Calculated properties

compound & space group & functional & remark & result & expt. \\
\hline
WCo2Al & P4/mmm & PBE & - & elastic constant C13 155.3 GPa; elastic constant C33 338.4 GPa; elastic constant C44 171.7 GPa; Poisson's ratio (Hill average) 0.247; longitudinal speed of sound in a polycrystal 6.109 km/s; transverse speed of sound in a polycrystal 3.539 km/s & - \\
CuAu-type GaInAs$_{2}$ & - & LDA & doubtful & elastic constant C13 49.72 GPa; elastic constant C33 97.68 GPa; elastic constant C44 43.75 GPa & - \\
InYN$_{2}$ & No. 166 & PBE & - & elastic constant C13 79.64 GPa; elastic constant C33 297.7 GPa; elastic constant C44 77.64 GPa; Poisson's ratio (Hill average) 0.258; longitudinal speed of sound in a polycrystal 6.311 km/s; transverse speed of sound in a polycrystal 3.603 km/s & - \\
Ga2TeSe & P-3m1 & PBE+D3(BJ) & - & elastic constant C13 10.70 GPa; elastic constant C33 37.76 GPa; elastic constant C44 10.27 GPa & - \\
Al$_{2}$AsSb & No. 160 & PBE & - & elastic constant C13 28.67 GPa; elastic constant C33 114.9 GPa; elastic constant C44 29.34 GPa & - \\
Rb$_{2}$Cs$_{3}$Br$_{2}$I$_{3}$ & No. 139 & PBEsol & - & elastic constant C13 3.04 GPa; elastic constant C33 27.06 GPa; elastic constant C44 2.64 GPa & - \\
YSc2InN4 & P4mm & PBEsol & - & elastic constant C13 116.9 GPa; elastic constant C33 284.1 GPa; elastic constant C44 126.3 GPa; Poisson's ratio (Hill average) 0.230; longitudinal speed of sound in a polycrystal 7.649 km/s; transverse speed of sound in a polycrystal 4.529 km/s & - \\
RhNiAl2 & P4/mmm & PBE & - & elastic constant C13 148.6 GPa; elastic constant C33 225.5 GPa; elastic constant C44 112.0 GPa; Drude plasma energy (mean over directions) 5.198 eV; Drude plasma energy (in the basal plane) 5.232 eV; Drude plasma energy (along c) 5.131 eV & - \\
Si3P4 & P31c & PBEsol & - & elastic constant C13 32.23 GPa; elastic constant C33 132.0 GPa; elastic constant C44 28.11 GPa; Poisson's ratio (Hill average) 0.276; longitudinal speed of sound in a polycrystal 6.664 km/s; transverse speed of sound in a polycrystal 3.706 km/s & - \\
NaPb & P4/mmm & PBEsol & - & elastic constant C13 16.69 GPa; elastic constant C33 40.69 GPa; elastic constant C44 14.40 GPa; Poisson's ratio (Hill average) 0.276; longitudinal speed of sound in a polycrystal 2.617 km/s; transverse speed of sound in a polycrystal 1.455 km/s & - \\
BiSb$_{3}$S$_{6}$ & No. 160 & PBE+D3 & - & elastic constant C13 17.30 GPa; elastic constant C33 31.21 GPa; elastic constant C44 19.53 GPa; Poisson's ratio (Hill average) 0.224 & - \\
W2Mo2Se7Te & P3m1 & GFN1-xTB (tight binding) & - & elastic constant C13 14.74 GPa; elastic constant C33 88.90 GPa; elastic constant C44 16.01 GPa; Poisson's ratio (Hill average) 0.222 & - \\
hcp In & - & PBE & - & elastic constant C13 29.76 GPa; elastic constant C33 48.22 GPa; elastic constant C44 3.87 GPa; Poisson's ratio (Hill average) 0.459; longitudinal speed of sound in a polycrystal 2.328 km/s; transverse speed of sound in a polycrystal 0.639 km/s & In (I4/mmm): Poisson's ratio 0.441 (polycrystal, 298 K), longitudinal speed of sound 2.46 km/s (298 K), transverse speed of sound 0.91 km/s \\
Pb3BrI5 & P3m1 & LDA & - & elastic constant C13 12.50 GPa; elastic constant C33 22.46 GPa; elastic constant C44 7.05 GPa; Poisson's ratio (Hill average) 0.317 & - \\
AlB2-type WB$_{2}$ & - & PBEsol & - & elastic constant C13 278.7 GPa; elastic constant C33 410.6 GPa; elastic constant C44 146.6 GPa & - \\
GaAu$_{2}$ & No. 139 & PBEsol & - & elastic constant C13 130.0 GPa; elastic constant C33 172.7 GPa; elastic constant C44 16.10 GPa; Poisson's ratio (Hill average) 0.466 & - \\
LaLuO3 & P63/mmc & PBEsol & - & elastic constant C13 90.08 GPa; elastic constant C33 197.8 GPa; elastic constant C44 65.65 GPa; Poisson's ratio (Hill average) 0.312; longitudinal speed of sound in a polycrystal 5.387 km/s; transverse speed of sound in a polycrystal 2.816 km/s & - \\
AuInP$_{2}$ & No. 115 & PBE & - & elastic constant C13 47.46 GPa; elastic constant C33 52.78 GPa; elastic constant C44 17.93 GPa; Poisson's ratio (Hill average) 0.338; longitudinal speed of sound in a polycrystal 3.719 km/s; transverse speed of sound in a polycrystal 1.840 km/s & - \\
Ag$_{2}$LaLi & No. 123 & PBEsol & - & elastic constant C13 39.68 GPa; elastic constant C33 58.73 GPa; elastic constant C44 26.13 GPa; Poisson's ratio (Hill average) 0.333; longitudinal speed of sound in a polycrystal 3.276 km/s; transverse speed of sound in a polycrystal 1.638 km/s & - \\
CuNb & No. 123 & PBEsol & - & elastic constant C13 144.4 GPa; elastic constant C33 249.4 GPa; elastic constant C44 110.4 GPa; Poisson's ratio (Hill average) 0.355; longitudinal speed of sound in a polycrystal 5.409 km/s; transverse speed of sound in a polycrystal 2.562 km/s & - \\
AlB2-type NbB2 & P6/mmm & PBEsol & - & elastic constant C13 193.9 GPa; elastic constant C33 469.8 GPa; elastic constant C44 235.3 GPa; Poisson's ratio (Hill average) 0.210; longitudinal speed of sound in a polycrystal 9.223 km/s; transverse speed of sound in a polycrystal 5.585 km/s & - \\
In3I2Br & P-6m2 & PBE & - & elastic constant C13 13.25 GPa; elastic constant C33 24.33 GPa; elastic constant C44 8.04 GPa & - \\
Ge$_{3}$Hf$_{3}$N$_{8}$ & No. 174 & PBE & - & elastic constant C13 86.55 GPa; elastic constant C33 265.8 GPa; elastic constant C44 34.79 GPa; Poisson's ratio (Hill average) 0.373; longitudinal speed of sound in a polycrystal 5.267 km/s; transverse speed of sound in a polycrystal 2.370 km/s & - \\
Zn$_{2}$Na$_{2}$CSe & No. 99 & PBEsol & - & elastic constant C13 -0.82 GPa; elastic constant C33 34.51 GPa; elastic constant C44 12.06 GPa; Poisson's ratio (Hill average) 0.199; longitudinal speed of sound in a polycrystal 3.644 km/s; transverse speed of sound in a polycrystal 2.234 km/s & - \\
InGa4N5 & I-4 & PBEsol & - & elastic constant C13 139.7 GPa; elastic constant C33 248.2 GPa; elastic constant C44 133.6 GPa; Poisson's ratio (Hill average) 0.276; Vickers hardness (empirical estimate) 13.94 GPa; longitudinal speed of sound in a polycrystal 6.847 km/s & - \\
ZnSiN$_{2}$ & No. 160 & LDA & - & elastic constant C13 106.8 GPa; elastic constant C33 404.5 GPa; elastic constant C44 77.15 GPa & - \\
NaCaP & P-62m & PBEsol & - & elastic constant C13 22.75 GPa; elastic constant C33 99.60 GPa; elastic constant C44 34.75 GPa; Poisson's ratio (Hill average) 0.206; longitudinal speed of sound in a polycrystal 6.191 km/s; transverse speed of sound in a polycrystal 3.767 km/s & - \\
LiYTe2 & R-3m & LDA & - & elastic constant C13 22.86 GPa; elastic constant C33 62.81 GPa; elastic constant C44 21.91 GPa; Poisson's ratio (Hill average) 0.244; longitudinal speed of sound in a polycrystal 3.660 km/s; transverse speed of sound in a polycrystal 2.131 km/s & - \\
LaAlInN3 & P3m1 & PBEsol & - & elastic constant C13 103.5 GPa; elastic constant C33 327.6 GPa; elastic constant C44 46.43 GPa; Poisson's ratio (Hill average) 0.379; longitudinal speed of sound in a polycrystal 5.624 km/s; transverse speed of sound in a polycrystal 2.484 km/s & - \\
ZnCdS$_{2}$ & No. 156 & PBEsol+D3 & - & elastic constant C13 56.94 GPa; elastic constant C33 135.0 GPa; elastic constant C44 20.28 GPa; Poisson's ratio (Hill average) 0.363; longitudinal speed of sound in a polycrystal 4.826 km/s; transverse speed of sound in a polycrystal 2.240 km/s & - \\
KAgTe & P4/nmm & PBE & - & elastic constant C13 16.33 GPa; elastic constant C33 33.80 GPa; elastic constant C44 9.37 GPa & - \\
beta-Mg3As2 & P-3m1 & PBEsol & - & elastic constant C13 29.89 GPa; elastic constant C33 94.21 GPa; elastic constant C44 27.05 GPa; Poisson's ratio (Hill average) 0.302; longitudinal speed of sound in a polycrystal 5.094 km/s; transverse speed of sound in a polycrystal 2.713 km/s & - \\